{"formula": "Sn-doped polar orthorhombic ZrO2 (Pca2₁) with Sn on 3.12% of cation sites", "case": "relaxed lattice parameters and positions (zero stress), one Zr31SnO64 SQS, no configurational averaging", "xc": "r2SCAN+rVV10", "remark": "not checked against measurements", "lattice constant a [Å]": 5.273, "lattice parameter b [Å]": 5.059, "unit-cell edge c [Å]": 5.083}
{"formula": "otherwise clean silicon(001)-2×1 with one germanium atom in the nearest like top site not bonded to the site", "case": "reaction SiH2* → SiH* + H* (decomposition of an adsorbed fragment; the group's H moves to a surface Si atom that is bonded to its site) bridging neighbouring atoms of two dimers in one row (Si and Si), A = 2.36 nm² per surface cell", "xc": "transition-state theory on rev-vdW-DF2//r2SCAN+rVV10", "remark": "r2SCAN+rVV10 missed its lab check on barriers; the reference surface relaxed to a lower form", "decadic logarithm of the kinetic constant for passing over the barrier, k in s⁻¹, at 400 °C": 8.0, "decadic logarithm of the kinetic constant for passing over the barrier, k in s⁻¹, at 600 °C": 9.2, "decadic logarithm of the kinetic constant for passing over the barrier, k in s⁻¹, at 800 °C": 9.9, "decadic logarithm of the kinetic constant for passing over the barrier, k in s⁻¹, at 1000 °C": 10.4}
{"formula": "α-cristobalite SiO2(101) surface with a single-silanol density of 4.9 nm⁻²", "case": "reaction O-Hf(C5H5)(NMe2)2* + NH3 → O-Hf(C5H5)(NH2)(NMe2)* + HNMe2 (co-reactant's ligand exchange; following O-H* + HfCp(NMe2)3 → O-Hf(C5H5)(NMe2)2* + HNMe2; the grafted Hf is bonded to one O of the surface), A = 1.63 nm² per surface cell", "xc": "RPBE//r2SCAN+rVV10", "remark": "r2SCAN+rVV10 missed its lab check on barriers; a higher saddle may lie on the way; a lower path may exist; other bonds change too", "reverse reaction barrier relative to the adsorbed product state [eV]": 0.84}
{"formula": "V_O near the a-HfO2/a-InGa3Zn2O8 interface", "case": "at a depth of 6.3 Å in amorphous InGa3Zn2O8 from interface 2, with 3 Ga and 1 Zn nearest neighbors", "xc": "r2SCAN", "remark": "one site in one model; a nearby site is lower; a lower state of another sort isn't counted; a lower structure may be missing; the same calculation in HSE06 missed its lab check", "effective correlation energy U (negative for negative-U behavior), charge state +1 [eV]": -0.98}
{"formula": "single Cu-for-Nb substitution 1.2 Å under the terminating Si plane of NbSi2(10-12)", "xc": "BEEF-vdW on rescaled rev-vdW-DF2 geometries", "remark": "the same calculation in rev-vdW-DF2 missed its lab check on pure metals", "substitutional formation energy E_form (Cu supplied by solid copper, Nb removed to solid niobium) [eV]": 1.73, "segregation energy E_seg with respect to the same type of site at a depth of 4.1 Å (negative if this site is favoured) [eV]": -1.63}
{"formula": "clean (110) surface of molybdenum", "case": "surface Mo atom (bonded to 10 Mo, and to Cl and Ti of the adsorbate; 0.1 Å above the adsorbate-free surface's top heavy atom; one of 2 alike) beside the adsorbed product of the step TiCl2* → TiCl* + Cl* (earlier: TiCl4 dissociates at its bond to Cl, then the fragment gives Cl to the face), areal coverage of 0.89 per square nanometer", "xc": "r2SCAN on r2SCAN+rVV10 geometries", "remark": "the product may have lower forms", "ground-state partial charge on Mo from Bader analysis [e]": 0.10, "Bader charge of Mo with the core hole (hole charge included) [e]": -0.36, "range (max − min) of Mo 3d5/2 shifts over like atoms in the initial-state approximation [eV]": 0.09}
{"formula": "Ir(111): cyclo[CH(O)CHCH2CH2CHCH]* → cyclo[CH(O)CHCH2CHCHCH]* + H*", "xc": "harmonic transition-state theory on rev-vdW-DF2", "remark": "this method missed its lab check on barriers", "base-10 logarithm of the forward reaction rate constant in s⁻¹ at 200 °C": 11.3, "base-10 logarithm of the forward reaction rate constant in s⁻¹ at 300 °C": 11.6, "base-10 logarithm of the forward reaction rate constant in s⁻¹ at 400 °C": 11.9, "log10 of the reverse rate constant in s⁻¹ at 300 °C, per site at unit coverages": 4.5}
{"formula": "HfF4(100)", "case": "reaction Hf* + 4 F* + SiI4(g) → Hf vacancy + HfF3I(g) + SiFI3(g) at a top Hf atom (originally bonded to 6 F), 1.52 nm² cell", "xc": "RPBE//r2SCAN+rVV10", "remark": "r2SCAN+rVV10 missed its lab check on which materials etch", "overall reaction energy per atom removed [eV]": 0.67}
{"formula": "cubic tungsten", "sg": "Im-3m", "case": "substrate-free layer, 1.12 nm thick, parallel to the (110) plane, 5-layer slab at 300 K, current in the [001] direction", "xc": "RPBE on rescaled r2SCAN geometries", "remark": "not checked against measurements", "G_ball/W (ΔE_F = -0.2 eV) [G₀/nm]": 15.6, "G_ball/W (ΔE_F = -0.1 eV) [G₀/nm]": 15.7, "G_ball/W (ΔE_F = +0.1 eV) [G₀/nm]": 19.1, "G_ball/W (ΔE_F = +0.2 eV) [G₀/nm]": 20.2}
{"formula": "anion dissociation (FeOF⁻ → FeF⁻ + O, gas phase)", "xc": "ωB97M-V//ωB97X-D3(BJ)", "remark": "not checked against measurements; unsure, as CCSD(T) disagrees", "0 K dissociation energy [eV]": 5.24}
{"formula": "Fe-substituted m-phase ZrO2 (P21/c) with a Fe cation fraction of 6.25% and a compensating O-vacancy fraction of 1.56%", "case": "relaxed lattice parameters and positions (zero stress), one Zr30Fe2O63 SQS, no configurational averaging", "xc": "HSE06", "remark": "not checked against measurements", "tr(ε_∞)/3": 4.53}
{"formula": "Σ9 (221)[1-10] symmetric tilt grain boundary in rock-salt MgO", "xc": "r2SCAN", "remark": "from thin grains and few k-points, so it can be tenths of an eV off", "highest filled level measured from the bulk valence band maximum [eV]": 0.75, "lowest unoccupied state energy referenced to the bulk conduction-band minimum [eV]": -1.39}
{"formula": "amorphous InGaZnO4", "case": "O atom (bonded to 2 Ga and 1 Zn; 3.42 Å from the defect) at an O vacancy holding one H (charge +1; as H on metal; the missing O was bonded to 1 Ga and 2 Zn; nearest metals Zn at 1.9 Å, Zn at 2.1 Å, Ga at 2.1 Å, Zn at 2.8 Å and In at 3.3 Å)", "xc": "r2SCAN", "remark": "such values missed their lab check; a learned potential made the glass; includes a lasting rearrangement of the glass", "¹⁷O quadrupolar coupling constant C_Q [MHz]": 4.87, "EFG tensor asymmetry": 0.58}
{"formula": "t-phase HfO2 (P42/nmc) with 6.25% Sc (cation-site basis) and 1.56% compensating O vacancies (O-site basis)", "case": "relaxed lattice parameters and positions (zero stress), one Hf30Sc2O63 SQS, no configurational averaging", "xc": "r2SCAN+rVV10", "remark": "not checked against measurements", "Hill-averaged bulk modulus [GPa]": 189, "Hill-averaged shear modulus [GPa]": 47}
{"formula": "gas-phase reaction FeCp2 + H2O → FeCp(OH) + CpH", "xc": "r2SCAN-D4//PBE0-D3(BJ)", "remark": "not checked against measurements", "ΔH_rxn at 298 K [kJ/mol]": 166.4}
{"formula": "rhombohedral calcium disilicide", "sg": "R-3m", "case": "N interstitial (N_i)", "xc": "r2SCAN", "remark": "not checked against measurements", "relative formation energy of N (most stable site = 0) under extreme Ca-rich conditions, at which a native defect forms at no energy cost [eV]": 0.00, "relative formation energy of N (most stable site = 0) under extreme Si-rich conditions, at which a native defect forms at no energy cost [eV]": 0.00, "relative formation energy of N (most stable site = 0) at chemical potentials midway between the two limits [eV]": 0.00}
{"formula": "SiClI3 adsorbed on Si-terminated Mo5Si3(110)", "xc": "rev-vdW-DF2", "remark": "some starts fell apart, so it may be short-lived", "shortest Si_ads–Si_surf distance [Å]": 2.59, "shortest I–Mo bond length between adsorbate and surface [Å]": 2.81, "chlorine–silicon bond length in the adsorbate [Å]": 2.12, "longest Si–I bond in the adsorbed species [Å]": 2.80}
{"formula": "V_C near the interface of 4H-SiC with SiO2 on both polar c-plane faces", "case": "in 4H-SiC, 6.4 Å from Si-face SiO2/4H-SiC(0001) interface 1, site coordinated by 4 Si", "xc": "HSE06", "remark": "one site in one model; this method missed its lab check", "isotropic HFCC (29Si) of the atom with the largest spin population, charge state -1 [MHz]": -320.2}
{"formula": "interstitial H in amorphous In-Ga-Zn oxide (In:Ga:Zn = 3:1:1)", "case": "168-atom sample no. 5", "xc": "HISS + transition-state theory with r2SCAN prefactors", "remark": "a learned potential made the glass; the activation energy is too high, to judge by measurements; the highest saddle's energy is only estimated", "Arrhenius E_a of defect diffusivity D, charge +1, 100–400 °C [eV]": 1.32, "lg(D_0 / cm² s⁻¹), charge state +1, Arrhenius fit over 100–400 °C": -0.8}
{"formula": "Pt7Cu", "sg": "Fm-3m", "case": "(001) top surface, current along [110], single crystal with fully diffuse surfaces", "xc": "r2SCAN + a Boltzmann size-effect model", "remark": "not checked against measurements; its bulk resistivity comes from a calculation that missed its lab check", "line resistivity at 295 K (5 nm CD, aspect ratio 1) [micro-ohm cm]": 17.7, "line resistivity at 295 K (10 nm CD, aspect ratio 1) [micro-ohm cm]": 14.1, "line resistivity at 295 K (20 nm CD, aspect ratio 1) [micro-ohm cm]": 12.0}
{"formula": "gas-phase dissociative ionization e⁻ + Se(iPr) → Se + iPr⁺ + 2 e⁻", "xc": "r2SCAN-D4//ωB97X-D3(BJ)", "remark": "not checked against measurements", "thermodynamic energy threshold E_thr at 0 K [eV]": 9.86}
{"formula": "gaseous SiMe3(O2CH)", "case": "name: (formato)trimethylsilane", "xc": "ωB97X-D3(BJ)", "Hirshfeld charge on Si [e]": 0.45, "Hirshfeld charge per methyl ligand [e]": -0.07, "Hirshfeld charge on the formato ligand [e]": -0.23}
{"formula": "3C-SiC (F-43m) with Ga on 3.12% of the C sites (1.5×10²¹ cm⁻³)", "case": "periodic array of neutral dopants, at the undoped r2SCAN lattice, no spin-orbit coupling", "xc": "TASK on r2SCAN geometries", "remark": "not checked against measurements", "band velocity relative to the undoped band's (corrected for the array's band folding, valence band, at the level that one hole per dopant would reach)": 0.95, "retained unfolding weight (valence band, at the level for 1 hole per dopant) [%]": 63, "share of the band on Ga (valence band, at the level that one hole per dopant would reach) [%]": 1.3, "share of the band on the replaced atom before doping (valence band, at the level that one hole per dopant would reach) [%]": 2.3}
{"formula": "t-phase ZrO2 (P42/nmc) with 6.25% Sc (cation-site basis) and 1.56% compensating O vacancies (O-site basis)", "case": "relaxed lattice parameters and positions (zero stress), one Zr30Sc2O63 SQS, no configurational averaging", "xc": "r2SCAN+rVV10", "mean net Bader charge of Sc [e]": 2.12, "mean net Bader charge of Zr [e]": 2.70, "mean net Bader charge of O [e]": -1.35}
{"formula": "one Zr atom on free-standing monolayer 1H-MoS2 with Nb in place of one Mo", "xc": "RPBE on r2SCAN+rVV10 geometries", "remark": "the same calculation in r2SCAN+rVV10 missed its lab check; a lower state that displaces an atom of the sheet isn't counted", "binding strength at the deepest site, measured from the isolated atom (positive if bound) [eV]": 3.90, "energy at the most stable site relative to an adatom on the pristine sheet [eV]": -1.38}
{"formula": "amorphous Ga-Zn-O with Ga:Zn = 1:5", "case": "H atom (neighbours Zn at 1.66 Å (which has 3 O), Zn at 1.74 Å (3 O), Zn at 2.12 Å (3 O); nearest O at 2.80 and 2.83 Å) at an O vacancy holding one H (charge +1; as H on metal; the missing O was bonded to 1 Ga and 3 Zn; nearest metals Zn at 1.5 Å, Zn at 2.1 Å, Zn at 2.1 Å, Ga at 2.4 Å and Zn at 3.4 Å)", "xc": "LAK on r2SCAN geometries", "remark": "such values missed their lab check, which had only other elements; a learned potential made the glass; the sign means little, as η is near 1", "quadrupolar coupling C_Q(²H) [MHz]": -0.046, "EFG tensor asymmetry": 0.93}
{"formula": "amorphous In-Ga-Zn oxide (In:Ga:Zn = 5:1:6)", "case": "O atom (bonded to 2 In and 1 Zn at 1.95 to 2.07 Å), defect-free, quenched sample 1", "xc": "LAK on r2SCAN geometries", "remark": "such values missed their lab check; a learned potential made the glass", "¹⁷O quadrupolar coupling constant C_Q [MHz]": 3.52}
{"formula": "aqueous conversion of [Bi(C2H5NO2)(OH)(H2O)3]²⁺ (distorted pentagonal pyramidal, singlet, ligand bound by 2 carboxyl O, protonated at amine N) to [Bi(C2H5NO2)(OH)(H2O)3]²⁺ (square pyramidal, singlet, ligand bound by 1 carboxyl O, protonated at amine N)", "case": "ligand, in any protonation state: glycinate", "xc": "ωB97M-V/SMD//B3LYP-D4 with no outer waters", "remark": "not checked against measurements", "standard Gibbs free energy change at 25 °C [kJ/mol]": 8.2}
{"formula": "fluorinated wurtzite ZnO(10-10), with 11.9 F per nm²", "case": "reaction Zn(hfac)2* → Zn vacancy + Zn(hfac)2(g) at a top Zn atom (originally bonded to 4 F and 1 O), 1.34 nm² cell", "xc": "HSE06-D3(BJ)//r2SCAN+rVV10", "remark": "not checked against measurements; a structure isn't fully relaxed; the surface is metastable, as it has a lower form", "desorption energy (E_des) of the etch product [eV]": 1.87}
{"formula": "pristine (100) surface of TiN", "case": "reaction MoF6 → MoF5* + F* at a full inhibitor layer of acetylacetone (enol) (bound by Hacac → C5H7O2* + ½ H2; 3.4 per nm²), less one molecule per cell,, 10 Pa gas pressure, 1.78 nm² cell", "xc": "transition-state theory on optB88-vdW//r2SCAN+rVV10", "remark": "not checked against measurements; its electronic state is in doubt; other bonds change too; with estimated vibrations", "Arrhenius activation energy referenced to the adsorbed state at 400 °C [eV]": 0.21, "decadic logarithm of the rate coefficient in s⁻¹ for reaction out of the adsorbed state at 400 °C": 11.7, "log10 k_r (reverse reaction, k_r in s⁻¹) at 400 °C": 9.2, "log₁₀ of the forward reaction rate per surface site (s⁻¹) at 400 °C, back reaction ignored": 4.1}
{"formula": "Al5W", "sg": "P6322", "case": "Al on W's site", "xc": "r2SCAN + defect scattering theory", "remark": "not checked against measurements; only the initial slope, as a whole at.% may add far less", "direction-averaged residual resistivity per atomic percent in the dilute limit [μΩ cm per at.%]": 111, "a-axis residual resistivity per atomic percent in the dilute limit [μΩ cm per at.%]": 91.2, "c-axis residual resistivity per atomic percent in the dilute limit [μΩ cm per at.%]": 151}
{"formula": "wurtzite Al0.67Sc0.33N containing 4.17 at.% boron relative to total cations", "case": "zero stress, one Al30Sc16B2N48 special quasirandom structure (SQS), single-domain", "xc": "r2SCAN", "remark": "not checked against measurements", "elastic tensor component C11 [GPa]": 300, "elastic tensor component C12 [GPa]": 145, "elastic tensor component C13 [GPa]": 130, "elastic tensor component C33 [GPa]": 208, "elastic tensor component C44 [GPa]": 104}